According to r2SCAN+rVV10//rev-vdW-DF2, the reaction HCOOH* → CHOH* + O* on Mo(110) precovered with 10.7 O per nm² (1.12 nm² cell) (remark: not checked against measurements; the layer rearranges into a lower form than its reference; the layer has a lower arrangement that the search missed) has a reaction energy (each species adsorbed separately) of -1.13 eV.

According to ωB97M-V/C-PCM//B3LYP-D4 with no outer waters and a literature proton hydration energy, the acid dissociation [NbO(O<sub>2</sub>)(OH)(H<sub>2</sub>O)<sub>3</sub>] ⇌ [NbO(O<sub>2</sub>)(OH)<sub>2</sub>(H<sub>2</sub>O)<sub>2</sub>]⁻ + H⁺ in water (ligand, in any protonation state: peroxide) (remark: the same calculation in ωB97M-V/SMD missed its lab check) has a pKa at 25 °C of 3.4.

At the r2SCAN+rVV10 on r2SCAN geometries level, the recoil ejection of H from the surface of rearranged form of α-cristobalite SiO2(101) with NH2 (kick along the outward normal to the H atom, which has 1 H-N bond to the surface and is outermost, 1.63 nm² cell at 0 K) (remark: not checked against measurements) shows a frozen-atom removal energy (to take neutral H far away with every atom frozen) of 5.12 eV.

At the PBE0-D3(BJ) level, gaseous ZnMe(NC4H8) (NC4H8: pyrrolidino) shows a Zn-C distance (centre to ligand) of 1.910 Å, a Zn-N distance (centre to ligand) of 1.803 Å, an intrinsic atomic orbital charge on the central Zn of 1.25 e and a Bader charge on the central Zn of 0.92 e.

At the r²SCAN level, a substitutional argon impurity at the silicon site in MoSi<sub>2</sub> (moly disilicide) (I4/mmm, tetragonal) (remark: not checked against measurements) shows a formation energy relative to that of Ar's most stable site (extreme Mo-rich limit, where a native defect costs no energy) of 0.00 eV, a formation energy relative to that of Ar's most stable site (extreme Si-rich limit, where a native defect costs no energy) of 2.31 eV and a formation energy relative to that of Ar's most stable site (chemical potentials midway between their two extremes) of 0.00 eV.

According to ωB97X-D3(BJ), the C<sub>6</sub>H<sub>5</sub>NH<sub>2</sub> + cyclo-(OSiH<sub>2</sub>OSiH<sub>2</sub>OSiH<sub>2</sub>OSiH<sub>2</sub>) → C<sub>6</sub>H<sub>5</sub>NHSiH<sub>2</sub>OSiH<sub>2</sub>OSiH<sub>2</sub>OSiH<sub>2</sub>OH transition state (gas phase) (singlet path; second reactant: a molecular model of a siloxane ring of four Si; surface modeled: silica) has a Si-N distance (forming bond) of 1.87 Å and a Si-N Mayer bond order (forming bond) of 0.79.

At the ωB97M-V//ωB97X-D3(BJ) level, the gas-phase dissociative ionization e⁻ + NiCl2(NMe3) → NiCl2⁺ + NMe3 + 2 e⁻ (remark: not checked against measurements; a ground state's spin is unsure; spin-contaminated) shows a thermochemical threshold energy at 0 K of 12.77 eV.

According to HSE06, Ge on Al's site next to a vacancy of Al in alpha-Al2O3 (R-3c) (charge 0, spin 1, about C1 symmetry, nucleus: O with 3 Al at 1.87 to 1.94 Å, with the most spin, mean of 2 alike) (remark: the ground state is unsure) has an isotropic ¹⁷O hyperfine coupling a of -25.9 MHz, an axial ¹⁷O hyperfine coupling b (A∥ = a + 2b) of -61.4 MHz, a quadrupole coupling eQVzz/h of ¹⁷O of -13.2 MHz, a field-gradient asymmetry η of 0.22, a net spin on the atom (in its Voronoi cell) of 0.791 electrons and a net s spin on the atom (in its PAW sphere) of 0.012 electrons.

At the r2SCAN-D4//ωB97X-D3(BJ) level, the gas-phase dissociative ionization e⁻ + GaMe2(vinyl) → GaMe2⁺ + C2H3 + 2 e⁻ (remark: not checked against measurements) shows a thermochemical threshold energy at 0 K of 9.35 eV.

At the r²SCAN level, hydrogen interstitial (H_i) in amorphous In-Zn oxide with In:Zn = 1:5 (150-atom sample no. 6) (remark: a learned potential made the glass; the activation energy is too high, to judge by measurements) shows a long-range migration barrier from the deepest site (charge +1) of 0.99 eV.

At the PBEsol level, tetragonal tungsten silicide (I4/mmm, tetragonal) (remark: not checked against measurements) shows a Fermi surface area summed over both spins of 6.57 Å⁻², a mean Fermi velocity of 7.43 ×10⁵ m/s and a density of states at the Fermi level of 0.0747 states/(eV atom).

According to ωB97M-V//ωB97X-D3(BJ), the gas-phase ion-pair formation e⁻ + Pd(allyl)H → Pd(allyl)⁺ + H⁻ + e⁻ (remark: not checked against measurements) has a thermochemical threshold energy at 0 K of 8.24 eV.

According to DD-r2SCAN, a substitutional sulfur impurity at the oxygen site in InGaZnO<sub>4</sub> (indium gallium zinc oxide) (P2/m, monoclinic) (with its cations ordered, on the O site with 2 Ga + 2 Zn neighbours at a mean 1.99 Å, net spin 1 μB at charge +3 and 0 μB at charge +2, in a metastable form at charge +3) (remark: one charge is never the lowest (negative U); an unsure charge correction; such values missed their lab check) has an emission width at 0 K (electron capture at charge +3) of 0.43 eV.

According to HSE06, a substitutional zinc impurity at the indium site in zinc blende indium(III) antimonide has a distance from the Zn atom to its nearest neighbour, Sb (charge -1) of 2.67 Å and a displacement of the Zn atom from the lattice site (charge -1) of 0.04 Å.

At the CCSD(T)//ωB97X-D3(BJ) level, gaseous SiCl3(SH) (name: trichloro(sulfanyl)silane) (remark: not checked against measurements) shows a vertical ionization energy of 10.54 eV, an adiabatic ionization energy of 10.06 eV, an adiabatic electron affinity of 0.57 eV and an anion vertical detachment energy of 2.76 eV.

At the LAK + Boltzmann transport with a constant relaxation time level, Laves phase RbBi<sub>2</sub> (r2SCAN structure) (remark: the same calculation in r2SCAN missed its lab check on Hall coefficients for a constant mean free path; without dispersion, so weakly bound layers or chains may lie too far apart) shows an ordinary weak-field Hall coefficient at 295 K (negative if electron-like) of -0.774 ×10⁻¹⁰ m³/C.

At the rev-vdW-DF2 on r2SCAN+rVV10 geometries level, one Ne atom in fluorosilicate glass (SiOF) with 7% F (modelled as Si36F8O68) (at one cell's lowest site, centred 3.03 Å from the nearest atom of the undisturbed glass, closest contact Ne to F 3.03 Å) (remark: not checked against measurements; the glass is a bond-switching model) shows a solution energy (from the free gas, negative if bound) of -0.10 eV.

According to r2SCAN+rVV10, single Mo atom on freestanding 1T-TiS<sub>2</sub> monolayer with two S vacancies at nearest sites on opposite faces (at the transition state for passing through) has a distance from the sheet's mid-plane of 0.74 Å, a Bader charge of Mo of 0.61 e, a Hirshfeld moment of Mo of 1.84 μB, a net spin moment of 4 μB, a shortest Mo-S distance of 2.46 Å and a shortest Mo-Ti distance of 2.51 Å.

According to HSE06-D3//r2SCAN+rVV10, CF<sub>3</sub>/hydroxylated m-HfO<sub>2</sub>(-111), OH density 2.3 nm⁻² terminal and 2.3 nm⁻² bridging (coverage 0.76 per nm², intact) (remark: not checked against measurements; a bond of the surface opens) has an adsorption energy (negative if bound) of -1.00 eV.

At the r2SCAN with HSE06 band edges level, an interstitial nickel atom in diamond cubic elemental silicon (with the pure elements as reservoirs) (remark: a lower state may be missing) shows a formation energy with Fermi level in mid gap of 0.76 eV and a most stable charge with Fermi level in mid gap of 0.00 e.

According to ωB97M-V/SMD//B3LYP-D4, the aqueous oxidation of the Si-Si bond of Si(OH)-Si across the dimer of a nine-atom cage cut from Si(100) and capped with H (a cluster model of silicon) by peracetic acid (3 further explicit waters, etchant at 1 mol/L, multistep oxidation) (remark: this method missed its lab check) has a Gibbs energy barrier at 25 °C (largest rise from the reactants or any minimum reached first) of 77.6 kJ/mol, a log10 of the Eyring rate per bond in s⁻¹ (25 °C, 1 mol/L of etchant) of -0.8 and a log10 of the second-order Eyring rate constant per bond in L mol⁻¹ s⁻¹ (25 °C, dilute limit) of -0.8.

According to r2SCAN+rVV10, one Ar atom in a-ZrO<sub>2</sub> (at one cell's bottleneck, in a ring of 5 Zr and 5 O atoms, centred 1.75 Å from the nearest atom of the undisturbed glass, closest contact Ar to O 2.45 Å, at the transition state) (remark: a learned potential made the glass; bonds of the glass change; a lower path may be missing) has a harmonic wavenumber of the guest with the glass held still (highest mode) of 320 cm-1 and a harmonic wavenumber of the guest with the glass held still (2nd highest mode) of 310 cm-1.

At the transition-state theory on r2SCAN+rVV10 level, the reaction [C2H3N3]* + Mo(CO)6 → [C2H3N3]Mo(CO)5* + CO at a full inhibitor layer of 1,2,4-triazole (bound by triazole → C2H3N3*; 2.7 per nm²) on pristine W(110) (1.48 nm² cell, gas at 10 Pa) (remark: not checked against measurements; with estimated vibrations) shows a log10 of the net rate per site in s⁻¹, ignoring competing reactions (150 °C) of 4.2, a log10 of the net rate per site in s⁻¹, ignoring competing reactions (250 °C) of 2.3 and a log10 of the net rate per site in s⁻¹, ignoring competing reactions (350 °C) of 2.2.

At the PBEsol level, rutile TiO2 with 1 Sn for Ti in 8 formula units ((110) film at -2% biaxial strain, space group C2/m) (remark: not checked against measurements) shows a strain energy relative to the stress-free cell of 37.3 meV per formula unit and a mean in-plane stress (positive if tensile) of -10.4 GPa.